Simulation summary

compound  symmetry  case  method  remark  electron effective mass [m_e]
C3H9ClSi  P21/m  pressurized to 1.5 GPa  rVV10  -  0.56
Cu4Sb4Se3STe4  Pm  ε_biax = -1% in the (001) plane  r2SCAN+D3(BJ)  -  0.13
pyrochlore NaTaO3  -  -  r2SCAN meta-GGA  -  0.60
AgLiWO4  I-4  -  DFT (PBEsol)  -  0.69
Ba3ZrTi2O9  Amm2  at 3 GPa  r2SCAN+rVV10  -  0.67
PbCd2SeTe2  P3m1  -  SCAN+rVV10  doubtful  0.20
Cu4P3Se4  P-1  -  DFT (PBEsol)  -  0.42
Na8Ba2Bi3Sb  Pm  -  DFT (PBEsol)  doubtful: the gap is so narrow that the bands may be inverted  0.04
C6H4BCl3N2Se  C2/m  -  r2SCAN+D3(BJ)  -  2.81
Al3SbO7  R3m  on the lattice of Al3PO7  DFT (PBEsol)  -  0.48
InAl3P3Sb  Pmm2  +1% uniaxial strain along [001]  DFT (PBEsol)  -  0.30
Rb2Se5  C2/m  at the lattice parameters of K2Se5  WC  doubtful: the gap is so narrow that the bands may be inverted  0.21
MgZn2SSe2  Cmc21  -  DFT (PBEsol)  -  0.15
CB4Cl6O  R3m  at 1.5 GPa  MS-B86bl  doubtful  2.11
vacancy-ordered double perovskite Rb2SeBr6  -  under uniaxial strain of +2.4% in the [111] direction  TASK  doubtful  0.60
Sc2GeSe4  C2/m  -  DFT (PBEsol)  doubtful  0.34
Ca2MgSe3  Immm  -  SCAN+rVV10  doubtful  0.41
Ca2Al2O5  Ima2  pressurized to 2 GPa  HSE06 hybrid DFT  -  0.47
NaMgSbCl6  P312  -  HLE17  -  1.70
CF5NS2  P-1  +2% (100) biaxial strain, out-of-plane dimension fixed  rev-vdW-DF2  doubtful: two programs disagree under rev-vdW-DF2  2.90
RbAgC2  P42/mmc  at the lattice parameters of CsAgC2  r2SCAN meta-GGA  -  0.48
Li2MgCdSb2  P-4m2  at the lattice parameters of Li2MgCdBi2  DFT (PBEsol)  -  0.07
demicheleite-(Br) (BiSBr)  -  -  rev-vdW-DF2  -  0.37
ZnNbVO6  Cm  under uniaxial strain of +1% in the [100] direction  DFT (PBEsol)  -  2.30